First-principles data

With rev-vdW-DF2, we obtain for COOH adsorbed on Rh(100) a nearest surface Rh distance from adsorbate O of 2.16 Å, a nearest surface Rh distance from adsorbate C of 2.09 Å, a max. O-C bond length (adsorbate) of 1.35 Å and a length of the O–H bond in the adsorbed state of 0.98 Å.